DFT results

Calculations on tetrakis(dimethylamido)hafnium adsorbed on a full inhibitor layer of trimethoxy(phenyl)silane (bound by SiPh(OMe)3 + H* → SiC8H11O2* + CH4O; 2.1 per nm²), less one molecule per cell, on a-SiO2 with a surface OH coverage of 4.1 per nm² (1.45 nm² cell, gas at 10 Pa) with transition-state theory on HSE06-D3(BJ)//r2SCAN+rVV10 (remark: not checked against measurements; one patch of a glass that a learned potential made; the reference layer relaxed to a lower form; the slab has a lower form; with estimated vibrations) yield a log10 θeq of the intact molecule at 250 °C, neglecting reactions of -5.1.